DFT results

Compound	Symmetry	Case	Method	Remark	Result
MoSi2	I4/mmm, tetragonal	isolated [110] nanowire with a diameter of 1.65 nm, made, 72 atoms per unit cell, composition Mo24Si48, T = 300 K, transport along the wire axis	PBEsol on rescaled r2SCAN geometries	not checked against measurements; the k-mesh may miscount a channel	Sharvin conductance at a Fermi-level offset of -0.2 eV 6.09 G₀; Sharvin conductance at a Fermi-level offset of -0.1 eV 5.58 G₀; Sharvin conductance at a Fermi-level offset of +0.1 eV 6.39 G₀; Sharvin conductance at a Fermi-level offset of +0.2 eV 8.33 G₀
TiN	Fm-3m, cubic	isolated [111] nanowire with a diameter of 0.94 nm, made, 54 atoms per unit cell, composition Ti27N27, T = 300 K, transport along the wire axis	RPBE on rescaled r2SCAN geometries	not checked against measurements; functionals differ widely on its moments; the k-mesh may miscount a channel	G_ball 2.58 G₀; ballistic conductance per unit area 0.280 ×10¹⁵ S/m²; per-area ballistic conductance ratio (G/A)/(G/A)_bulk 0.217; CRTA conductivity divided by the bulk value at identical τ 0.0512; ratio of majority-spin to total ballistic conductance 45 %
IrAl	Pm-3m, cubic	isolated [100] nanowire with a diameter of 0.59 nm, made, 6 atoms per unit cell, composition Al3Ir3, T = 300 K, transport along the wire axis	DFT (r2SCAN)	not checked against measurements; magnetic here, unlike the bulk, perhaps spuriously; functionals differ widely on its moments; its moments gain little, and may vanish with more k-points; a lower magnetic state may have been missed	Sharvin conductance at a Fermi-level offset of -0.2 eV 4.56 G₀; Sharvin conductance at a Fermi-level offset of -0.1 eV 4.09 G₀; Sharvin conductance at a Fermi-level offset of +0.1 eV 3.93 G₀; Sharvin conductance at a Fermi-level offset of +0.2 eV 3.38 G₀
Au	Fm-3m, cubic	isolated [111] nanowire with a diameter of 0.47 nm, made, periodic cell of 7 atoms, current parallel to the wire, at 300 K	PBEsol + non-self-consistent spin-orbit coupling on rescaled r2SCAN geometries	not checked against measurements	Sharvin conductance at a Fermi-level offset of -0.2 eV 1.77 G₀; Sharvin conductance at a Fermi-level offset of -0.1 eV 1.41 G₀; Sharvin conductance at a Fermi-level offset of +0.1 eV 0.999 G₀; Sharvin conductance at a Fermi-level offset of +0.2 eV 0.988 G₀
TaAs	I41md, tetragonal	isolated [100] nanowire with a diameter of 1.64 nm, made, 42 atoms per unit cell, composition Ta21As21, T = 300 K, transport along the wire axis	PBEsol + non-self-consistent spin-orbit coupling on rescaled r2SCAN geometries	not checked against measurements; partly reconstructed from the ideal cut; functionals differ widely on its moments; its moments gain little, and may vanish with more k-points; the k-mesh may miscount a channel	Sharvin conductance at a Fermi-level offset of -0.2 eV 4.48 G₀; Sharvin conductance at a Fermi-level offset of -0.1 eV 4.68 G₀; Sharvin conductance at a Fermi-level offset of +0.1 eV 3.51 G₀; Sharvin conductance at a Fermi-level offset of +0.2 eV 4.23 G₀
RuAl	Pm-3m, cubic	isolated [100] nanowire with a diameter of 0.48 nm, made, 4 atoms per unit cell, composition Al2Ru2, T = 300 K, transport along the wire axis	DFT (r2SCAN)	not checked against measurements; a lower magnetic state may have been missed	Sharvin conductance at a Fermi-level offset of -0.2 eV 4.43 G₀; Sharvin conductance at a Fermi-level offset of -0.1 eV 4.01 G₀; Sharvin conductance at a Fermi-level offset of +0.1 eV 3.17 G₀; Sharvin conductance at a Fermi-level offset of +0.2 eV 2.97 G₀
Ir	Fm-3m, cubic	isolated [110] nanowire with a diameter of 0.63 nm, made, periodic cell of 6 atoms, current parallel to the wire, at 300 K	RPBE on rescaled r2SCAN geometries	not checked against measurements; the relaxation wasn't fully converged; functionals differ widely on its moments	Sharvin conductance at a Fermi-level offset of -0.2 eV 8.40 G₀; Sharvin conductance at a Fermi-level offset of -0.1 eV 8.21 G₀; Sharvin conductance at a Fermi-level offset of +0.1 eV 8.31 G₀; Sharvin conductance at a Fermi-level offset of +0.2 eV 6.63 G₀
WSi2	I4/mmm, tetragonal	isolated [110] nanowire with a diameter of 0.95 nm, made, 24 atoms per unit cell, composition W8Si16, T = 300 K, transport along the wire axis	DFT (r2SCAN)	not checked against measurements; partly reconstructed from the ideal cut	Sharvin conductance at a Fermi-level offset of -0.2 eV 2.87 G₀; Sharvin conductance at a Fermi-level offset of -0.1 eV 2.65 G₀; Sharvin conductance at a Fermi-level offset of +0.1 eV 2.69 G₀; Sharvin conductance at a Fermi-level offset of +0.2 eV 1.94 G₀
RhAl	Pm-3m, cubic	isolated [111] nanowire with a diameter of 0.81 nm, made, 20 atoms per unit cell, composition Al10Rh10, T = 300 K, transport along the wire axis	DFT (r2SCAN)	not checked against measurements	G_ball 3.21 G₀; ballistic conductance per unit area 0.485 ×10¹⁵ S/m²; per-area ballistic conductance ratio (G/A)/(G/A)_bulk 1.16; CRTA conductivity divided by the bulk value at identical τ 0.603
Cu	Fm-3m	free-standing 1.99 nm diameter [110] nanowire, 69 atoms per repeat, 300 K, current along the wire	DFT (r2SCAN)	not checked against measurements; the k-mesh may miscount a channel	Sharvin conductance at a Fermi-level offset of -0.2 eV 45.0 G₀; Sharvin conductance at a Fermi-level offset of -0.1 eV 45.4 G₀; Sharvin conductance at a Fermi-level offset of +0.1 eV 46.4 G₀; Sharvin conductance at a Fermi-level offset of +0.2 eV 46.6 G₀
PtAl	P213, cubic	isolated [111] nanowire with a diameter of 1.46 nm, made, 98 atoms per unit cell, composition Al49Pt49, T = 300 K, transport along the wire axis	RPBE on rescaled r2SCAN geometries	not checked against measurements; the k-mesh may miscount a channel	G_ball 6.82 G₀; ballistic conductance per unit area 0.306 ×10¹⁵ S/m²; per-area ballistic conductance ratio (G/A)/(G/A)_bulk 1.31; CRTA conductivity divided by the bulk value at identical τ 0.729
MoP	P-6m2, hexagonal	isolated [2-1-10] nanowire with a diameter of 1.21 nm, made, 26 atoms per unit cell, composition Mo13P13, T = 300 K, transport along the wire axis	PBEsol on rescaled r2SCAN geometries	not checked against measurements; functionals differ widely on its moments; the k-mesh may miscount a channel	G_ball 7.86 G₀; ballistic conductance per unit area 0.533 ×10¹⁵ S/m²; per-area ballistic conductance ratio (G/A)/(G/A)_bulk 0.849; CRTA conductivity divided by the bulk value at identical τ 0.271; ratio of majority-spin to total ballistic conductance 46 %
CuAl2	I4/mcm, tetragonal	isolated [001] nanowire with a diameter of 0.83 nm, made, 18 atoms per unit cell, composition Al12Cu6, T = 300 K, transport along the wire axis	PBEsol on rescaled r2SCAN geometries	not checked against measurements	G_ball 3.49 G₀; ballistic conductance per unit area 0.499 ×10¹⁵ S/m²; per-area ballistic conductance ratio (G/A)/(G/A)_bulk 0.436; CRTA conductivity divided by the bulk value at identical τ 0.251
CoSi2	Fm-3m, cubic	isolated [100] nanowire with a diameter of 1.64 nm, made, 90 atoms per unit cell, composition Co30Si60, T = 300 K, transport along the wire axis	PBEsol on rescaled r2SCAN geometries	not checked against measurements; partly reconstructed from the ideal cut; the k-mesh may miscount a channel	G_ball 7.02 G₀; ballistic conductance per unit area 0.257 ×10¹⁵ S/m²; per-area ballistic conductance ratio (G/A)/(G/A)_bulk 0.319; CRTA conductivity divided by the bulk value at identical τ 0.0995
NbSi2	P6222	free-standing 0.84 nm diameter [2-1-10] nanowire, 18 atoms per repeat, as Nb6Si12, 300 K, current along the wire	PBEsol + non-self-consistent spin-orbit coupling on rescaled r2SCAN geometries	not checked against measurements; partly reconstructed from the ideal cut	Sharvin conductance at a Fermi-level offset of -0.2 eV 3.71 G₀; Sharvin conductance at a Fermi-level offset of -0.1 eV 4.56 G₀; Sharvin conductance at a Fermi-level offset of +0.1 eV 2.25 G₀; Sharvin conductance at a Fermi-level offset of +0.2 eV 3.32 G₀
Os	P63/mmc, hexagonal	isolated [2-1-10] nanowire with a diameter of 0.81 nm, made, periodic cell of 10 atoms, current parallel to the wire, at 300 K	PBEsol on rescaled r2SCAN geometries	not checked against measurements; functionals differ widely on its moments; its moments gain little, and may vanish with more k-points	G_ball 10.4 G₀; ballistic conductance per unit area 1.58 ×10¹⁵ S/m²; per-area ballistic conductance ratio (G/A)/(G/A)_bulk 1.33; CRTA conductivity divided by the bulk value at identical τ 0.661